DFT results

Within rev-vdW-DF2//r2SCAN+rVV10, the reaction Sr* + 2 F* + 2 CH3COOH(g) → Sr vacancy + Sr(CH3COO)2(g) + 2 HF(g) at a top Sr atom (originally bonded to 7 F) on SrF2(111) (1.29 nm² cell) (remark: r2SCAN+rVV10 missed its lab check on which materials etch) is found to have a net reaction energy per atom removed of 5.61 eV.

Within r2SCAN+rVV10, the reaction Mg* + 2 F* + 2 Hacnac(g) → Mg vacancy + Mg(acnac)2(g) + 2 HF(g) (acnac = 4-iminopent-2-en-2-olate) at a top Mg atom (originally bonded to 5 F) on MgF2(110) (1.58 nm² cell) (remark: this method missed its lab check on which materials etch) is found to have a net reaction energy per atom removed of 5.24 eV.

The reaction Hf* + 4 F* + 3 CH3OH(g) → Hf vacancy + HfF(OCH3)3(g) + 3 HF(g) at a top Hf atom (originally bonded to 6 F; already out on the surface, 6.3 Å from its lattice site) on HfO2(-111) (monoclinic, fluorinated surface, 18.3 F/nm²) (on a reconstructed surface, cell area 1.31 nm²) was studied in rev-vdW-DF2//r2SCAN+rVV10 (remark: r2SCAN+rVV10 missed its lab check on which materials etch; the surface has many rebuilt forms, and lower ones may exist; the surface is metastable, as it has a lower form), where its net reaction energy per atom removed equals 3.25 eV.

The reaction Sc* + 3 F* + 3 CH3COOH(g) → Sc vacancy + Sc(CH3COO)3(g) + 3 HF(g) at a top Sc atom (originally bonded to 5 F) on ScF3(100) slab at its fivefold-coordinated site (simulation cell with a 1.62 nm² cross-section parallel to the surface) was studied in RPBE//r2SCAN+rVV10 (remark: r2SCAN+rVV10 missed its lab check on which materials etch; includes a rearrangement of the surface; the vacancy's form may be peculiar to r2SCAN+rVV10), where its net reaction energy per atom removed equals 4.71 eV.

Within rev-vdW-DF2//r2SCAN+rVV10, the reaction Al* + 3 F* + Al(CH3)3(g) → Al vacancy + AlF2(CH3)(g) + AlF(CH3)2(g) at a top Al atom (originally bonded to 6 F) on 6-fold site of α-AlF3(01-12) (simulation cell with a 1.92 nm² cross-section parallel to the surface) (remark: r2SCAN+rVV10 missed its lab check on which materials etch) is found to have a net reaction energy per atom removed of 4.38 eV.

The etch reaction YF3(s) + 2 HBr(g) → YFBr2(g) + 2 HF(g) of bulk solid YF3 (Pnma) was studied in r2SCAN+rVV10, where its net reaction energy per atom removed equals 4.75 eV.

Within HSE06-D3(BJ)//r2SCAN+rVV10, the reaction Ba* + 2 F* + 2 PMe3(g) → Ba vacancy + BaF2(PMe3)2(g) at a top Ba atom (originally bonded to 7 F) on BaF2(111) facet (simulation cell with a 1.48 nm² cross-section parallel to the surface) (remark: not checked against measurements) is found to have a net reaction energy per atom removed of 4.64 eV.

The reaction Ag* + Cl* + HI(g) → Ag vacancy + AgI(g) + HCl(g) at a top Ag atom (originally bonded to 4 Cl) on AgCl(100) facet (simulation cell with a 1.81 nm² cross-section parallel to the surface) was studied in HSE06-D3(BJ)//r2SCAN+rVV10 (remark: r2SCAN+rVV10 missed its lab check on which materials etch; the whole slab distorted, so it may not be the real surface), where its net reaction energy per atom removed equals 2.25 eV.

The reaction Mn* + 2 Cl* + 2 Hacnac(g) → Mn vacancy + Mn(acnac)2(g) + 2 HCl(g) (acnac = 4-iminopent-2-en-2-olate) at a top Mn atom (originally bonded to 5 Cl) on MnCl2(10-14) facet (simulation cell with a 1.58 nm² cross-section parallel to the surface) was studied in RPBE//r2SCAN+rVV10 (remark: r2SCAN+rVV10 missed its lab check on which materials etch; a structure isn't fully relaxed; another spin state is close in energy), where its net reaction energy per atom removed equals 1.49 eV.

Within RPBE//r2SCAN+rVV10, the reaction Sn* + 4 F* + 2 C2H6(g) → Sn vacancy + SnF2(C2H5)2(g) + 2 HF(g) at a top Sn atom (originally bonded to 6 F) on SnF4(001) facet (simulation cell with a 1.65 nm² cross-section parallel to the surface) (remark: r2SCAN+rVV10 missed its lab check on which materials etch) is found to have a net reaction energy per atom removed of 2.56 eV.

Within RPBE//r2SCAN+rVV10, the reaction Pb* + 2 F* + pyridine(g) → Pb vacancy + PbF2(py)(g) (py = pyridine) at a top Pb atom (originally bonded to 7 F) on β-PbF2(111) (1.35 nm² cell) (remark: not checked against measurements; the vacancy's form may be peculiar to r2SCAN+rVV10) is found to have a net reaction energy per atom removed of 2.34 eV.

Within RPBE//r2SCAN+rVV10, the reaction In* + 3 F* + 3 iPrOH(g) → In vacancy + In(OiPr)3(g) + 3 HF(g) at a top In atom (originally bonded to 3 O and 3 F) on fluorinated bixbyite In2O3(111) with 3.4 F/nm² (simulation cell with a 1.78 nm² cross-section parallel to the surface) (remark: r2SCAN+rVV10 missed its lab check on which materials etch) is found to have a net reaction energy per atom removed of 5.06 eV.

The etch reaction CuBr(s) + Hacac(g) → Cu(acac)(g) + HBr(g) of bulk solid CuBr (F-43m) was studied in rev-vdW-DF2//r2SCAN+rVV10 (remark: only r2SCAN+rVV10 has a lab check's verdict), where its net reaction energy per atom removed equals 2.57 eV.

The reaction Y* + 3 F* + 3 Si(CH3)3(OCH3)(g) → Y vacancy + Y(OCH3)3(g) + 3 SiF(CH3)3(g) at a top Y atom (originally bonded to 3 O and 3 F) on fluorinated bixbyite Y2O3(111), with 3.1 F per nm² (1.94 nm² cell) was studied in RPBE//r2SCAN+rVV10 (remark: r2SCAN+rVV10 missed its lab check on which materials etch), where its net reaction energy per atom removed equals 6.11 eV.

The reaction Mg* + 2 HCl(g) + 2 PEt3(g) → Mg vacancy holding 2 H + MgCl2(PEt3)2(g) at a top Mg atom (originally bonded to 5 O) on clean MgO(100) surface (simulation cell with a 1.41 nm² cross-section parallel to the surface) was studied in HSE06-D3(BJ)//r2SCAN+rVV10 (remark: not checked against measurements), where its net reaction energy per atom removed equals -1.22 eV.

The reaction Mo* + 2 CO(g) → Mo(CO)2(g) at the added Mo atom (originally bonded to 4 Mo) on Mo(110) surface with an adatom (simulation cell with a 1.75 nm² cross-section parallel to the surface) was studied in r2SCAN+rVV10 (remark: not checked against measurements), where its net reaction energy per atom removed equals 2.21 eV.

The reaction Cu* + 2 Cl* + SMe2(g) → Cu vacancy + CuCl2(SMe2)(g) at a top Cu atom (originally bonded to 4 Cl) on CuCl2(001) facet (simulation cell with a 1.67 nm² cross-section parallel to the surface) was studied in r2SCAN+rVV10 (remark: not checked against measurements; a lower magnetic state may exist), where its net reaction energy per atom removed equals 2.15 eV.

The etch reaction 1/2 Ga2O3(s) + 3 HCl(g) + 2 N2H4(g) → GaCl3(N2H4)2(g) + 1.5 H2O(g) of bulk solid Ga2O3 (C2/m) was studied in r2SCAN+rVV10, where its net reaction energy per atom removed equals -2.50 eV.

The etch reaction ZnF2(s) + Hacnac(g) → ZnF(acnac)(g) + HF(g) (acnac = 4-iminopent-2-en-2-olate) of bulk solid ZnF2 (P42/mnm) was studied in rev-vdW-DF2//r2SCAN+rVV10 (remark: only r2SCAN+rVV10 has a lab check's verdict), where its net reaction energy per atom removed equals 1.71 eV.

Within rev-vdW-DF2//r2SCAN+rVV10, the etch reaction LaCl3(s) + NMe3(g) → LaCl3(NMe3)(g) of bulk solid LaCl3 (P63/m) (remark: only r2SCAN+rVV10 has a lab check's verdict) is found to have a net reaction energy per atom removed of 1.79 eV.

Within HSE06-D3(BJ)//r2SCAN+rVV10, the reaction Hf* + 4 Cl* + 2 PF3(g) → Hf vacancy + HfCl4(PF3)2(g) at a top Hf atom (originally bonded to 4 O and 3 Cl) on chlorinated m-HfO2(-111), Cl areal density 9.2 × 10¹⁴ cm⁻² (simulation cell with a 1.31 nm² cross-section parallel to the surface) (remark: not checked against measurements; includes the strain of a crowded layer; may include a rearrangement of the surface) is found to have a net reaction energy per atom removed of 1.32 eV.

Within HSE06-D3(BJ)//r2SCAN+rVV10, the reaction Co* + 2 Cl* + CH3OH(g) → CoCl(OCH3)(g) + HCl(g) at the added Co atom (originally bonded to 4 Cl) on CoCl2(10-14) with a single CoCl2 unit added (simulation cell with a 1.49 nm² cross-section parallel to the surface) (remark: r2SCAN+rVV10 missed its lab check on which materials etch) is found to have a net reaction energy per atom removed of 2.19 eV.

The reaction Ni* + 2 HCl(g) + CO(g) → NiCl2(CO)(g) + H2(g) at the added Ni atom (originally bonded to 3 Ni) on Ni(111) surface with an adatom (simulation cell with a 1.30 nm² cross-section parallel to the surface) was studied in r2SCAN+rVV10 (remark: not checked against measurements; another spin state is close in energy), where its net reaction energy per atom removed equals -1.10 eV.

Within ωB97M-V//r2SCAN+rVV10, the etch reaction LaF3(s) + 3 CH3SH(g) → La(SCH3)3(g) + 3 HF(g) of bulk solid LaF3 (P-3c1) (remark: only r2SCAN+rVV10 has a lab check's verdict) is found to have a net reaction energy per atom removed of 7.53 eV.

Within ωB97M-V//r2SCAN+rVV10, the etch reaction GaF3(s) + N2H4(g) → GaF3(N2H4)(g) of bulk GaF3 (R-3c) (remark: only r2SCAN+rVV10 has a lab check's verdict) is found to have a net reaction energy per atom removed of 1.05 eV.

The reaction Zr* + 4 F* + 4 iPrOH(g) → Zr(OiPr)4(g) + 4 HF(g) at the added Zr atom (originally bonded to 6 F) on β-ZrF4(100) + 1 ZrF4 unit (simulation cell with a 1.54 nm² cross-section parallel to the surface) was studied in RPBE//r2SCAN+rVV10 (remark: r2SCAN+rVV10 missed its lab check on which materials etch), where its net reaction energy per atom removed equals 2.01 eV.

The reaction Hf* + 4 F* + 3 Zn(C2H5)2(g) → Hf vacancy + HfF(C2H5)3(g) + 3 ZnF(C2H5)(g) at a top Hf atom (originally bonded to 6 F) on amorphous HfOF2 (a-HfOF2) (simulation cell with a 1.39 nm² cross-section parallel to the surface) was studied in HSE06-D3(BJ)//r2SCAN+rVV10 (remark: r2SCAN+rVV10 missed its lab check on which materials etch; one site of one small amorphous model), where its net reaction energy per atom removed equals 6.03 eV.

The etch reaction CoF2(s) + Hhfac(g) → CoF(hfac)(g) + HF(g) of bulk solid CoF2 (P42/mnm) was studied in HSE06-D3(BJ)//r2SCAN+rVV10 (remark: only r2SCAN+rVV10 has a lab check's verdict), where its net reaction energy per atom removed equals 2.29 eV.

The etch reaction PdCl2(s) + 2 PEt3(g) → PdCl2(PEt3)2(g) of bulk solid PdCl2 (Pnnm) was studied in r2SCAN+rVV10, where its net reaction energy per atom removed equals -2.42 eV.

The etch reaction CrF3(s) + Hhfac(g) → CrF2(hfac)(g) + HF(g) of bulk CrF3 (R-3c) was studied in ωB97M-V//r2SCAN+rVV10 (remark: only r2SCAN+rVV10 has a lab check's verdict), where its net reaction energy per atom removed equals 3.13 eV.

The reaction Cd* + 2 F* + CH3OH(g) → Cd vacancy + CdF(OCH3)(g) + HF(g) at a top Cd atom (originally bonded to 7 F) on CdF2(111) facet (simulation cell with a 1.50 nm² cross-section parallel to the surface) was studied in RPBE//r2SCAN+rVV10 (remark: r2SCAN+rVV10 missed its lab check on which materials etch), where its net reaction energy per atom removed equals 2.83 eV.

Within RPBE//r2SCAN+rVV10, the reaction Ni* + 2 Cl* + 2 HNMe2(g) → Ni(NMe2)2(g) + 2 HCl(g) at the added Ni atom (originally bonded to 4 Cl) on NiCl2(10-14) with a single NiCl2 unit added (simulation cell with a 1.44 nm² cross-section parallel to the surface) (remark: r2SCAN+rVV10 missed its lab check on which materials etch; its electronic state is in doubt) is found to have a net reaction energy per atom removed of 1.61 eV.